Computed values

With CCSD(T)//PBE0-D3(BJ), we obtain for the gas-phase reaction Ge(OMe)4 → GeH(OMe)3 + HCHO (remark: not checked against measurements) an activation enthalpy at 298 K (one step) of 278.4 kJ/mol.
Calculations on the gas-phase reaction In(OMe)3 + H2O → In(OH)(OMe)2 + MeOH with r2SCAN-D4//PBE0-D3(BJ) (remark: not checked against measurements; the saddle lies below the separated products; the reactants first form a complex; the barrier from the reactants' complex may be much higher) yield an activation enthalpy at 298 K (one step, from separated reactants) of -65.8 kJ/mol.
With CCSD(T)//PBE0-D3(BJ), we obtain for the gas-phase reaction TaF5 + NH3 → TaF4(NH2) + HF (remark: not checked against measurements; the saddle lies below the separated products; the barrier from the reactants' complex may be much higher) an activation enthalpy at 298 K (one step, from separated reactants) of 45.5 kJ/mol.
With ωB97M-V//PBE0-D3(BJ), we obtain for the gas-phase reaction Y(OEt)3 + H2O → Y(OH)(OEt)2 + EtOH (remark: not checked against measurements; the saddle lies below the separated products; the reactants first form a complex; the barrier from the reactants' complex may be much higher) an activation enthalpy at 298 K (one step, from separated reactants) of -77.3 kJ/mol, a Gibbs energy of activation at 298 K and 1 bar (one step, from separated reactants) of -27 kJ/mol, a Gibbs energy of activation at 500 K and 1 bar (one step, from separated reactants) of 8 kJ/mol and a Gibbs energy of activation at 700 K and 1 bar (one step, from separated reactants) of 43 kJ/mol.
With CCSD(T)//PBE0-D3(BJ), we obtain for the gas-phase reaction Ti(C5Me5)(OMe)3 → Ti(C5Me5)H(OMe)2 + HCHO (remark: not checked against measurements) an activation enthalpy at 298 K (one step) of 226.2 kJ/mol.
Calculations on the gas-phase reaction GaH2(NEtMe) → GaH3 + MeN=CHMe with PBE0-D3(BJ) (remark: not checked against measurements) yield an activation enthalpy at 298 K (one step) of 140.1 kJ/mol and an activation entropy at 298 K and 1 bar (one step) of -10 J/(mol K).
With ωB97M-V//PBE0-D3(BJ), we obtain for the gas-phase reaction Te(SiMe3)2 + H2O → Te(SiMe3)(OH) + SiHMe3 (remark: not checked against measurements; the barrier from the reactants' complex may be much higher) an activation enthalpy at 298 K (one step, from separated reactants) of 311.4 kJ/mol, a Gibbs energy of activation at 298 K and 1 bar (one step, from separated reactants) of 351 kJ/mol, a Gibbs energy of activation at 500 K and 1 bar (one step, from separated reactants) of 379 kJ/mol and a Gibbs energy of activation at 700 K and 1 bar (one step, from separated reactants) of 408 kJ/mol.
With PBE0-D3(BJ)//ωB97X-D3(BJ), we obtain for the gas-phase addition MoO2Cl2 + NH3 → Mo(NH2O)(OH)Cl2 (remark: not checked against measurements) an activation enthalpy at 298 K (from separated reactants, triplet path) of 299.4 kJ/mol.
With CCSD(T)//PBE0-D3(BJ), we obtain for the gas-phase reaction AlH3(NMe3) + NH3 → AlH2(NH2)(NMe3) + H2 (remark: not checked against measurements; the barrier from the reactants' complex may be much higher) an activation enthalpy at 298 K (one step, from separated reactants) of 76.1 kJ/mol.
With PBE0-D3(BJ), we obtain for the gas-phase reaction TaEt5 + H2S → TaEt4(SH) + C2H6 (remark: not checked against measurements; the barrier from the reactants' complex may be much higher) an activation enthalpy at 298 K (one step, from separated reactants) of 14.9 kJ/mol and an activation entropy at 298 K and 1 bar (one step, from separated reactants) of -174 J/(mol K).
With r2SCAN-D4//PBE0-D3(BJ), we obtain for the gas-phase reaction PdCp(allyl) + NH3 → PdCp(NH2) + propene (remark: not checked against measurements; the saddle lies below the separated products; the barrier from the reactants' complex may be much higher) an activation enthalpy at 298 K (one step, from separated reactants) of 76.8 kJ/mol.
With PBE0-D3(BJ)//ωB97X-D3(BJ), we obtain for the reaction SiH2I2(g) + SiH4(g) → SiH3SiHI2(g) + H2(g) (remark: not checked against measurements) an activation enthalpy at 298 K (from separated reactants, singlet path) of 238.0 kJ/mol.
With optB88-vdW//PBE0-D3(BJ), we obtain for the gas-phase reaction Al(C2H5)2F → AlH(C2H5)F + C2H4 (remark: the same calculation in ωB97M-V missed its lab check on main-group barriers) an activation enthalpy at 298 K (one step) of 120.0 kJ/mol.
With ωB97M-V//PBE0-D3(BJ), we obtain for the gas-phase reaction TiCp2Cl2 + HF → TiCp2FCl + HCl (remark: not checked against measurements; the barrier from the reactants' complex may be much higher) an activation enthalpy at 298 K (one step, from separated reactants) of 45.7 kJ/mol, a Gibbs energy of activation at 298 K and 1 bar (one step, from separated reactants) of 88 kJ/mol, a Gibbs energy of activation at 500 K and 1 bar (one step, from separated reactants) of 118 kJ/mol and a Gibbs energy of activation at 700 K and 1 bar (one step, from separated reactants) of 148 kJ/mol.
Calculations on the gas-phase reaction InEt2(hmds) + NH3 → InEt2(NH2) + SiMe3(NHSiMe3) (hmds: bis(trimethylsilyl)amido) with PBE0-D3(BJ) (remark: not checked against measurements; the saddle lies below the separated products; the barrier from the reactants' complex may be much higher) yield an activation enthalpy at 298 K (one step, from separated reactants) of -5.8 kJ/mol and an activation entropy at 298 K and 1 bar (one step, from separated reactants) of -173 J/(mol K).
Calculations on the gas-phase reaction NbO(OtBu)3 → NbO(OH)(OtBu)2 + Me2C=CH2 with CCSD(T)//PBE0-D3(BJ) (remark: not checked against measurements) yield an activation enthalpy at 298 K (one step) of 228.6 kJ/mol.
With rev-vdW-DF2//PBE0-D3(BJ), we obtain for the gas-phase reaction SiI3N(CH3)2 → CH3NCH2 + SiHI3 (remark: the same calculation in ωB97M-V missed its lab check on main-group barriers) an activation enthalpy at 298 K (one step) of 259.0 kJ/mol.
With ωB97M-V//ωB97X-D3(BJ), we obtain for the gas-phase abstraction Ir(MeCp)(chd) + H → Ir(cyclo[CH2CHCHCHCHCH])(MeCp) + H2 (chd: 1,3-cyclohexadiene) (remark: this method missed its lab check on activation energies) an activation enthalpy at 298 K (from separated reactants, doublet path) of 15.6 kJ/mol.
Calculations on the gas-phase reaction Ga(NEt2)3 → Ga(NHEt)(NEt2)2 + C2H4 with ωB97M-V//PBE0-D3(BJ) (remark: not checked against measurements) yield an activation enthalpy at 298 K (one step) of 268.0 kJ/mol, a Gibbs energy of activation at 298 K and 1 bar (one step) of 269 kJ/mol, a Gibbs energy of activation at 500 K and 1 bar (one step) of 269 kJ/mol and a Gibbs energy of activation at 700 K and 1 bar (one step) of 269 kJ/mol.
With PBE0-D3(BJ), we obtain for the gas-phase reaction Co(MeCp)2 + H2 → Co(MeCp)H + MeCpH (remark: not checked against measurements; the saddle lies below the separated products; a ground state's spin is unsure; the products need a change of spin; oxidative addition wasn't searched) an activation enthalpy at 298 K (one step, from separated reactants) of 132.3 kJ/mol and an activation entropy at 298 K and 1 bar (one step, from separated reactants) of -105 J/(mol K).
Calculations on the gas-phase reaction GaF3 + H2O → GaF2(OH) + HF with r2SCAN-D4//PBE0-D3(BJ) (remark: not checked against measurements; the saddle lies below the separated products; the reactants first form a complex; the barrier from the reactants' complex may be much higher) yield an activation enthalpy at 298 K (one step, from separated reactants) of -43.9 kJ/mol.
Calculations on the gas-phase reaction ZnF2 + NH3 → ZnF(NH2) + HF with r2SCAN-D4//PBE0-D3(BJ) (remark: not checked against measurements; the saddle lies below the separated products; the reactants first form a complex; the barrier from the reactants' complex may be much higher) yield an activation enthalpy at 298 K (one step, from separated reactants) of -18.8 kJ/mol.
Calculations on the gas-phase reaction AlMe2(OEt) → AlMe2(OH) + C2H4 with ωB97M-V//PBE0-D3(BJ) (remark: not checked against measurements) yield an activation enthalpy at 298 K (one step) of 267.2 kJ/mol, a Gibbs energy of activation at 298 K and 1 bar (one step) of 266 kJ/mol, a Gibbs energy of activation at 500 K and 1 bar (one step) of 266 kJ/mol and a Gibbs energy of activation at 700 K and 1 bar (one step) of 265 kJ/mol.
Calculations on the gas-phase reaction SbH2(NEtMe) → SbH2(NHMe) + C2H4 with r2SCAN-D4//PBE0-D3(BJ) (remark: not checked against measurements) yield an activation enthalpy at 298 K (one step) of 240.7 kJ/mol.